r2SCAN meta-GGA gives scheelite-type NaTcO4 (I41/a) a density of 3.74 g/cm³, an energy above competing phases of -143 meV/atom and a cohesive energy of 4.89 eV/atom.
r2SCAN meta-GGA predicts that Pd3Bi2P (Cmc21) has a density of 10.74 g/cm³, an energy above competing phases of 42 meV/atom, a cohesive energy of 3.70 eV/atom and a states at Fermi level of 0.37 per eV per atom.
r2SCAN+rVV10 gives K2Se2S (Cmc21, #36) a density of 3.06 g/cm³, an energy above competing phases of 32 meV/atom and a cohesive energy of 2.99 eV/atom.
r2SCAN meta-GGA predicts that InNi2Pr2 (P4/mbm, #127) has a density of 7.77 g/cm³, an energy above competing phases of 23 meV/atom and a states at Fermi level of 0.63 per eV per atom.
r2SCAN meta-GGA predicts that ZnSrF4 (I41/amd, #141) has a density of 3.81 g/cm³, an energy above competing phases of 66 meV/atom and a cohesive energy of 4.48 eV/atom.
r2SCAN meta-GGA predicts that RhNdGe3 (I4mm, #107) has a density of 7.95 g/cm³, an energy above competing phases of -11 meV/atom and a states at Fermi level of 0.30 per eV per atom.
r2SCAN+rVV10 predicts that GdSBr (R-3m, #166) has a density of 5.23 g/cm³, an energy above competing phases of 60 meV/atom and a cohesive energy of 5.17 eV/atom. In experiments on GdSBr (monoclinic, P21/c), the density is 5.62 g/cm³ (X-ray density).
r2SCAN+rVV10 predicts that WSeS (Pnma, #62) has a density of 8.35 g/cm³ and a cohesive energy of 5.49 eV/atom.